DFT results

Q: What does r2SCAN+rVV10 give for amorphous La50Nb37Ta13 oxide (remark: a learned potential made the glass)?
A: The clamped-ion relative permittivity is 4.34 and the static dielectric constant ε_0 is 23.7.

Q: What does r2SCAN+rVV10 give for amorphous SiO2-doped HfO2 (7 mol% SiO2) (remark: a learned potential made the glass)?
A: The clamped-ion relative permittivity is 4.22 and the static dielectric constant ε_0 is 18.6.

Q: What does r2SCAN+rVV10 give for amorphous Zn52Si30W18 oxide (remark: a learned potential made the glass)?
A: The clamped-ion relative permittivity is 3.20 and the static dielectric constant ε_0 is 8.94.

Task: estimate the r2SCAN+rVV10 result for amorphous Se69Ge26Te5 (remark: a learned potential made the glass).
Answer: clamped-ion relative permittivity 6.37 and static dielectric constant ε_0 8.23

Q: What does r2SCAN+rVV10 give for amorphous (Y2O3)0.24(Al2O3)0.21(SiO2)0.55 (remark: a learned potential made the glass)?
A: The clamped-ion relative permittivity is 2.87 and the static dielectric constant ε_0 is 9.09.

Q: What does r2SCAN+rVV10 give for amorphous Ga30In29Sn29Zn12 oxide (remark: a learned potential made the glass)?
A: The clamped-ion relative permittivity is 4.21 and the static dielectric constant ε_0 is 16.2.

Task: estimate the r2SCAN+rVV10 result for amorphous Si0.76La0.24O0.79N0.73 (remark: a learned potential made the glass).
Answer: clamped-ion relative permittivity 3.60 and static dielectric constant ε_0 11.1

Q: What does r2SCAN+rVV10 give for amorphous Si30Zr27Hf24Al19 oxynitride with 31% N (remark: a learned potential made the glass)?
A: The clamped-ion relative permittivity is 4.39 and the static dielectric constant ε_0 is 17.5.

Task: estimate the r2SCAN+rVV10 result for amorphous Si0.68Ca0.2B0.12O1.54N0.13 (remark: a learned potential made the glass).
Answer: clamped-ion relative permittivity 2.47 and static dielectric constant ε_0 5.74

Task: estimate the r2SCAN+rVV10 result for amorphous Al77Si23 oxide (remark: a learned potential made the glass).
Answer: clamped-ion relative permittivity 2.67 and static dielectric constant ε_0 7.80

Task: estimate the r2SCAN+rVV10 result for amorphous SiO2-Ta2O5-HfO2 (molar ratio 60.4:18.3:21.3) (remark: a learned potential made the glass).
Answer: clamped-ion relative permittivity 2.95 and static dielectric constant ε_0 7.95

Task: estimate the r2SCAN+rVV10 result for amorphous Al2O3-HfO2-ZrO2-SiO2 (molar ratio 60:16:16:8) (remark: a learned potential made the glass).
Answer: clamped-ion relative permittivity 3.14 and static dielectric constant ε_0 10.2

Task: estimate the r2SCAN+rVV10 result for amorphous Al2O3-ZrO2 (33.3 mol% ZrO2, balance Al2O3) (remark: a learned potential made the glass).
Answer: clamped-ion relative permittivity 3.22 and static dielectric constant ε_0 12.9

Task: estimate the r2SCAN+rVV10 result for amorphous Ta70Si30 oxide (remark: a learned potential made the glass).
Answer: clamped-ion relative permittivity 3.61 and static dielectric constant ε_0 13.6

Q: What does r2SCAN+rVV10 give for amorphous TiO2-SiO2-GeO2-La2O3 (molar ratio 72.2:15.5:9.3:3.1) (remark: a learned potential made the glass)?
A: The clamped-ion relative permittivity is 4.51 and the static dielectric constant ε_0 is 21.0.

Task: estimate the r2SCAN+rVV10 result for amorphous SiO2-P2O5-K2O (molar ratio 71:19.4:9.7) (remark: a learned potential made the glass; the cells have voids).
Answer: clamped-ion relative permittivity 2.17 and static dielectric constant ε_0 4.81

Task: estimate the r2SCAN+rVV10 result for amorphous HfO2-Al2O3 (molar ratio 84.4:15.6) (remark: a learned potential made the glass).
Answer: clamped-ion relative permittivity 4.04 and static dielectric constant ε_0 16.9

Task: estimate the r2SCAN+rVV10 result for amorphous Al39Ta36Ti25 oxide (remark: a learned potential made the glass).
Answer: clamped-ion relative permittivity 4.01 and static dielectric constant ε_0 15.7

Q: What does r2SCAN+rVV10 give for amorphous Si0.81Al0.1B0.09O0.35N1.04 (remark: a learned potential made the glass)?
A: The clamped-ion relative permittivity is 3.66 and the static dielectric constant ε_0 is 7.71.

Q: What does r2SCAN+rVV10 give for amorphous Se65Ge18Sb17 (remark: a learned potential made the glass)?
A: The clamped-ion relative permittivity is 7.60 and the static dielectric constant ε_0 is 14.5.

Q: What does r2SCAN+rVV10 give for amorphous HfO2-La2O3-Y2O3-TiO2 (molar ratio 46.7:16.7:16.7:20) (remark: a learned potential made the glass)?
A: The clamped-ion relative permittivity is 4.33 and the static dielectric constant ε_0 is 21.7.

Task: estimate the r2SCAN+rVV10 result for amorphous S81Te14Ge5 (remark: a learned potential made the glass).
Answer: clamped-ion relative permittivity 6.49 and static dielectric constant ε_0 10.1

Task: estimate the r2SCAN+rVV10 result for amorphous Bi50Ti50 oxide (remark: a learned potential made the glass).
Answer: clamped-ion relative permittivity 5.51 and static dielectric constant ε_0 35.2

Task: estimate the r2SCAN+rVV10 result for amorphous Si50Ba33Ti17 oxide (remark: a learned potential made the glass).
Answer: clamped-ion relative permittivity 2.98 and static dielectric constant ε_0 11.1

Q: What does r2SCAN+rVV10 give for amorphous SiO2-K2O-P2O5 (molar ratio 70.1:19.5:10.4) (remark: a learned potential made the glass)?
A: The clamped-ion relative permittivity is 2.17 and the static dielectric constant ε_0 is 5.60.

Q: What does r2SCAN+rVV10 give for amorphous TiO2-Nb2O5-SiO2 (molar ratio 50.3:17:32.7) (remark: a learned potential made the glass)?
A: The clamped-ion relative permittivity is 4.08 and the static dielectric constant ε_0 is 16.4.

Q: What does r2SCAN+rVV10 give for amorphous SiO2-CaO-P2O5-B2O3 (molar ratio 57.5:32:6.1:4.4) (remark: a learned potential made the glass)?
A: The clamped-ion relative permittivity is 2.44 and the static dielectric constant ε_0 is 6.52.

Q: What does r2SCAN+rVV10 give for amorphous Sn51Zn49 oxide (remark: a learned potential made the glass)?
A: The clamped-ion relative permittivity is 4.27 and the static dielectric constant ε_0 is 14.1.

Q: What does r2SCAN+rVV10 give for amorphous Si0.89Zr0.11ON0.67 (remark: a learned potential made the glass)?
A: The clamped-ion relative permittivity is 3.23 and the static dielectric constant ε_0 is 7.19.

Q: What does r2SCAN+rVV10 give for amorphous Y2O3-Sc2O3-ZrO2-HfO2 (molar ratio 54.3:18.1:15.5:12.1) (remark: a learned potential made the glass)?
A: The clamped-ion relative permittivity is 4.07 and the static dielectric constant ε_0 is 18.4.

Task: estimate the r2SCAN+rVV10 result for amorphous Al2O3-SiO2-TiO2-BaO (molar ratio 30.7:45.8:14.4:9.2) (remark: a learned potential made the glass).
Answer: clamped-ion relative permittivity 2.74 and static dielectric constant ε_0 7.74

Task: estimate the r2SCAN+rVV10 result for amorphous CaO-B2O3-SiO2 (molar ratio 46.6:22.7:30.7) (remark: a learned potential made the glass).
Answer: clamped-ion relative permittivity 2.60 and static dielectric constant ε_0 7.15